First-principles data

| Crystal | Symmetry | Case | Method | Remark | Result |
|---|---|---|---|---|---|
| AuGe₂SiP₄ | Fmm2 | - | GGA-PBEsol | without LO-TO splitting | maximum zone-center phonon frequency (no LO-TO splitting) 449 cm-1 |
| Lu₂Co₂Al | Immm | - | optB88-vdW | doubtful: it includes the strain energy of another functional's geometry | enthalpy of formation -0.50 eV/atom |
| Mg₄ZnS₂Se₃ | Imm2 | +1.5% isotropic strain within the (001) plane | r²SCAN | - | static k value 7.1 |
| Cs2GeF2Cl4 | I4/mmm | +1% biaxial strain in the (001) plane | r²SCAN | - | static k value 5.8 |
| Mn₂As₅P₃ | P1 | - | SevenNet-l3i5 (machine-learned potential) | - | K0 104 GPa |
| CdB2PbO6 | R-3 | - | r²SCAN | - | calculated density 6.422 g/cc; ⟨dNN⟩ 1.549 Å; lattice constant a 4.934 Å; unit-cell edge length c 16.09 Å; avg. NN distance at the Pb site (6 neighbors) 2.177 Å |
| Sr2HgO2Br2 | C2/m | - | r2SCAN+D3(BJ) | - | lowest optical phonon frequency at Γ (imaginary shown as negative) 60.10 cm-1; mean electronic dielectric constant ε∞ 3.667; direction-averaged n(0) 1.915 |
| Y₂VIr₃ | R3̄m | - | PET-OMat-S (machine-learned potential) | - | K0 168 GPa |
| In₃GaAs₂Bi₂ | Pmm2 | - | MS-PBEl | doubtful: it includes the strain energy of another functional's geometry | enthalpy of formation -0.08 eV/atom |
| Zr2Zn2Sn | Cmmm | - | GGA-PBEsol | - | room-temperature resistivity 40.0 μΩ-cm |
| Ir₅CuAl₄ | P4/mmm | - | PET-OMat-S (machine-learned potential) | - | enthalpy of formation -0.74 eV/atom |
| RuPb | Pm3̄m | - | HSE | without LO-TO splitting | maximum zone-center phonon frequency (no LO-TO splitting) 138 cm-1 |